First-principles data

compound & theory & Mo–C distance in the transition state, breaking bond [Å] & magnitude of the imaginary frequency at the transition state in the rigid-slab approximation [cm^-1] & net Bader charge of the adsorbate at the transition state [e] & ZPVE correction to the forward barrier height [eV] \\
\hline
the reaction Mo(CH2CHCH)Cp(CO)2* → MoCp(CO)2* + CH2CHCH* on Mo(110) & rev-vdW-DF2 & 3.54 & 178 & -2.89 & -0.05 \\